Simulation summary

| compound | symmetry | case | method | remark | result |
|---|---|---|---|---|---|
| TiNb3Ni4 | I4mm | - | r2SCAN | - | density 8.268 g/cm³; mean distance to the nearest neighbour 2.556 Å; lattice constant a 4.416 Å; lattice constant c 11.56 Å; mean distance from Ti to its 14 nearest neighbours 2.854 Å; mean distance from Nb to its 14 nearest neighbours 2.860 Å |
| MgCeSn2 | I-42m, no. 121 | - | HSE06 | - | density of states within about 0.4 eV of the Fermi level 0.212 states/eV per atom; spin polarisation near the Fermi level 5.97 %; largest spin moment on one atom 0.989 μB |
| ZrTeS4 | P2/m | sheet, 2 layers | HISS+SOC | doubtful: the k-points may have missed a band edge, or a crossing of bands | calculated smallest direct gap 1.870 eV |
| Ti3Mo2Ni | P4/mmm, no. 123 | Vac_{Ni}^×, 24-atom supercell | r2SCAN+rVV10 | - | density of states within about 0.4 eV of the Fermi level 1.144 states/eV per atom |
| Ba2MgB2S6 | C2/m, no. 12 | Vac_{B}^×, 33-atom supercell, referenced to the pure elements | r2SCAN | - | formation energy 3.47 eV |
| Ca2AlGeAs(010) slab | P2_1/m, no. 11 | 8.5 Å thick film | r2SCAN | - | ionization potential 3.69 eV |
| Mg2RhAl3 | R-3m, no. 166 | Co_{Rh}, substitution level 1/4 | PBEsol | - | density of states within about 0.4 eV of the Fermi level 0.382 states/eV per atom |
| CsTl3Cd2Ti2O8 | P-4, no. 81 | - | PBEsol | doubtful: the cell and its end members may not have kept one structure | energy of mixing from Cs2CdTiO4 and Tl2CdTiO4 in the I-4 structure 1.999 meV/atom |
| Ba2ScTiO6 | Fm-3m, no. 225 | - | r2SCAN | - | elastic constant C44 82.24 GPa; largest spin moment on one atom 0.180 μB; Poisson's ratio (Hill average) 0.263; longitudinal speed of sound in a polycrystal 6.851 km/s; transverse speed of sound in a polycrystal 3.884 km/s; elastic Debye temperature 538.2 K |
| TiNbMoCo(100) slab | Imm2, no. 44 | 11.1 Å thick film | HSE06 | - | calculated band gap 0.00 eV |
| La6Sb3As2Te | C2/m | - | LDA | - | density of states within about 0.4 eV of the Fermi level 0.246 states/eV per atom |
| Pd3Se | I-4 | - | LDA | - | density of states within about 0.4 eV of the Fermi level 0.493 states/eV per atom |
| MgAgCl3(10-10) slab | P-31m, no. 162 | 22.7 Å thick film | HSEsol | - | electron affinity 3.85 eV |
| Cd3Hg3S2Se4 | P1 | - | r2SCAN | - | volume 28.1 Å³ per atom |
| Ni4Al | C2/m, no. 12 | Pb_{Al}, substitution level 1/6 | r2SCAN-L | doubtful: it includes the strain energy of another functional's geometry | substitution energy 2.70 eV |
| Co2Pd3Ni | P3m1 | - | r2SCAN | - | density of states within about 0.2 eV of the Fermi level 0.904 states/eV per atom; spin polarisation near the Fermi level -54.73 %; largest spin moment on one atom 2.078 μB |
| YScIr | Pnma, no. 62 | - | PET-OMAD-S (machine-learned potential) | doubtful: it relaxed to a cell whose proportions differ from the given one's by over 8%; without LO-TO splitting | highest zone-center phonon frequency 239 cm⁻¹ |
| RbKNaSb | P-3m1 | As substituting for Sb, 1 in 8 | AM05 | doubtful: it includes the strain energy of another functional's geometry | substitution energy 0.30 eV |
| Zn2SnSiP4 | I-4 | Ge substituting for Si, 1 in 5 | r2SCAN | - | substitution energy 0.46 eV |
| Ba5Se3STe | Cm, no. 8 | - | r2SCAN | - | formation energy -2.32 eV per atom |
| KHO(010) slab | P2_1/c, no. 14 | 7.9 Å thick film | r2SCAN | - | distance between the film's outermost nuclei 7.240 Å; shortest distance between two atoms 0.962 Å |
| Nb6CoRh | Pm-3, no. 200 | - | HSE06 | - | bulk modulus 220 GPa |
| corundum-type Ga2O3 | - | Li_{Ga}, substitution level 1/16 | r2SCAN | - | net spin moment of the cell 2 μB; largest spin moment on one atom 0.298 μB |
| NbV6Mo2(001) slab | C2/m, no. 12 | 8.7 Å thick film | PBEsol | - | work function 3.78 eV |
| LiBiF4 | I41/a | (001) surface, 5.6 Å film | r2SCAN | - | electron affinity 2.97 eV |
| WMnPd14 | P4/mmm, no. 123 | Mn_{Pd}^× (site 1 of 5), 32-atom supercell | r2SCAN+rVV10 | - | density of states within about 0.4 eV of the Fermi level 0.890 states/eV per atom; spin polarisation near the Fermi level -2.40 %; net spin moment of the cell 13.68 μB; largest spin moment on one atom 4.306 μB |
| TiRh8(110) slab | I4/mmm, no. 139 | 5.7 Å thick film | r2SCAN | - | density of states within about 0.2 eV of the Fermi level 1.392 states/eV per atom |
| MnFeNiGa | F-43m, no. 216 | Cd_{Ga}, substitution level 1/8 | PBEsol+DMFT | - | largest lasting moment of a d shell in the paramagnet 3.240 μB; largest instantaneous moment of a d shell 3.466 μB |
| hP12-WB2 | P6_3/mmc, no. 194 | Ir_{W}, substitution level 1/16 | MACE-MPA-0 (machine-learned potential) | - | substitution energy 1.13 eV |
| Ti6O | C2/m, no. 12 | - | PBEsol | - | density of states within about 0.4 eV of the Fermi level 0.894 states/eV per atom |
| β-PdCu | - | Cd_{Cu}, substitution level 1/16 | r2SCAN+SOC | doubtful | density of states within about 0.4 eV of the Fermi level 0.725 states/eV per atom |
| Ti5Mo3 | P4/mmm, no. 123 | - | r2SCAN | - | density of states within about 0.2 eV of the Fermi level 1.508 states/eV per atom |